Within GAM, ordered InAs0.5Sb0.5 (space group I-42d) is found to have a cell volume per atom of 34.6 Å³ per atom.